formula, space group, case, functional, remark, result
Th3Pt3Sb4, "I-43d, #220", -, DFT-r2SCAN, -, electronic part of the relative permittivity at the r²SCAN level 21.95
CsIn3Ga2O8, "R-3m, #166", -, DFT-r2SCAN, -, crystal density 6.80 g cm⁻³; cohesion energy 4.44 eV per atom
Y6CdTcSi8O28, "P1, #1", (001) face, DFT-r2SCAN, may be polar, surface formation energy 1.1 J/m²
MgPd2Al, "I4/mmm, #139", "(114) face, slab: large", the study of adsorption in BEEF-vdW (on RPBE's structures), -, σ_BEEF-vdW(ΔE_ads(H)) 0.08 eV; Bayesian error estimate for the CO adsorption energy (BEEF-vdW) 0.12 eV; BEEF-vdW ensemble spread of the difference between the H* and CO* binding energies 0.08 eV
Mg2TaN3, "C2/m, #12", -, DFT-r2SCAN, -, heat of formation -1.3 eV per atom
Cd3Sb2I6, "P-3m1, #164", -, r2SCAN+rVV10, -, shear modulus 10 GPa; Young's modulus 26 GPa
Sc7Fe6Ga, "R-3, #148", -, DFT-r2SCAN, -, crystal density 4.91 g cm⁻³; decomposition energy ΔE_d (compound minus competing phases) 185 meV atom⁻¹; cohesion energy 4.25 eV per atom; N(E_F) 0.69 per eV per atom
Cs5Ba4Nb4O16, "Cmcm, #63", -, r2SCAN+rVV10, -, crystal density 5.30 g cm⁻³; decomposition energy ΔE_d (compound minus competing phases) 38 meV atom⁻¹; cohesion energy 5.75 eV per atom; N(E_F) 0.06 per eV per atom
HgC12F23, "P-1, #2", -, DFT-r2SCAN, -, electronic part of the relative permittivity at the r²SCAN level 2.06
Y2V2Si3O12, I41/acd, -, r2SCAN+U+rVV10, -, shear modulus 85 GPa; Young's modulus 219 GPa
Sc16O15, "R-3m, #166", -, r2SCAN+rVV10, -, heat of formation -3.1 eV per atom
CsBiO3, "R-3, #148", -, DFT-r2SCAN, -, magnetization M 0.0 μB per atom
Al4Ge3O12, C2/m, -, DFT-HSE06, -, calculated bandgap energy 4.9 eV
CsRbC2O4, "P21/c, #14", -, DFT-HSE06, -, calculated bandgap energy 6.0 eV
Li2CaO2, P63/mmc, -, DD-r2SCANH, -, calculated bandgap energy 7.5 eV
Ba3Pd2Te, Pmmn, -, r2SCAN+rVV10, -, atomic volume 35 Å³ per atom
Sc2Hf3, "Cmcm, #63", -, DFT-PBEsol, -, magnetization M 0.0 μB per atom
HoNi2B2, "C2/c, #15", -, DFT-r2SCAN, 4f moments left out, magnetization M 0.0 μB per atom
Zn2SnS4, "I-4, #82", -, DFT-r2SCAN, -, heat of formation -0.7 eV per atom
Nb9O21(PO4), "C2, #5", -, DFT-HSE06, -, calculated smallest valence-to-conduction band separation at the same k-point 3.89 eV; calculated band gap with SOC 3.70 eV
yttrium(III) selenide, "Pnma, #62", -, r2SCAN+rVV10, -, calculated bandgap energy 0.8 eV
ThBi2, "Pnma, #62", -, r2SCAN+rVV10, -, heat of formation -0.7 eV per atom
luzonite-type In3GaAs4, P-43m, -, DFT-HSE06, -, magnetization M 0.0 μB per atom
Nd3Cu3Sb4, R-3m, -, r2SCAN+rVV10, -, heat of formation -0.8 eV per atom
RhTa2O6, "P42/mnm, #136", -, DFT-r2SCAN, -, atomic volume 12 Å³ per atom
Y2NiSn6, "Cmmm, #65", elements: metals, DFT-r2SCAN, -, lowest energy change on exchanging the positions of two dissimilar atoms 2.17 eV
LiRhSeS, "R3m, #160", -, DFT-r2SCAN, -, calculated smallest valence-to-conduction band separation at the same k-point 1.15 eV; calculated band gap with SOC 0.96 eV
Fe4Pd4B, I4/mmm, -, DFT-r2SCAN, -, heat of formation 0.0 eV per atom
CuFeO3, "Pnma, #62", -, r2SCAN+U, -, crystal density 5.36 g cm⁻³; decomposition energy ΔE_d (compound minus competing phases) 102 meV atom⁻¹
Ti3P-type Ta3Si, -, Cr at infinite dilution, DFT-r2SCAN, -, enthalpy of solution of Cr substituting for Si 1.31 eV; Si-site substitutional solution enthalpy of Cr at solute saturation 1.31 eV; misfit volume of substitutional chromium on the silicon sublattice 1.1 Å3; binding energy E_bind of the Cr–vacancy pair (Cr on the Si sublattice) 0.29 eV
CsMgSiTe3, "Pbcn, #60", -, r2SCAN+rVV10, -, crystal density 4.25 g cm⁻³; decomposition energy ΔE_d (compound minus competing phases) -11 meV atom⁻¹; cohesion energy 3.30 eV per atom
La2FeB10, "Pbam, #55", -, DFT-r2SCAN, -, heat of formation -0.6 eV per atom